Computed values

Task: estimate the r2SCAN result for the Ge_Al defect in bismuth ruthenium aluminum oxide BiRu2AlO6 (space group No. 146) (1 in 4).
Answer: DOS within ~0.4 eV of E_F 0.371 states/eV per atom, DOS spin polarization near E_F -75.58 %, total spin moment m_s of the cell 7 μB and maximum spin magnetic moment on a single atom 0.919 μB

Task: estimate the r²SCAN+SOC result for the erbium nickel phosphide ErNi2P2 (space group No. 139).
Answer: DOS within ~0.4 eV of E_F 0.740 states/eV per atom, maximum spin magnetic moment on a single atom 2.694 μB and max. abs. orbital moment on a single atom 1.023 μB

Task: estimate the HSE06 result for the Sc_Y defect in scheelite YLiF4 (1 in 4).
Answer: lattice constant a 5.129 Å, c 10.58 Å, average bond length at the dopant site (8 nearest neighbors) 2.157 Å and change in cell volume per atom -3.281 %

Task: estimate the HSE06+D3(BJ) result for the La_Zr defect in zirconium sulfide ZrS3 (space group No. 11) (1 in 8).
Answer: theoretical largest gap near E_F 1.417 eV, theoretical energy gap between occupied and unoccupied states 0.273 eV, total spin moment m_s of the cell 1 μB and maximum spin magnetic moment on a single atom 0.094 μB
As measured, undoped ZrS3 (monoclinic, P21/m) has an optical gap of 2.17 eV (single crystal, optical transmission).